- 4H-Ag, +1.5% [1-100]/[11-20] shear strain: EAM (force field) energy relative to the unstrained cell 0.322 meV/atom, shear stress 0.402 GPa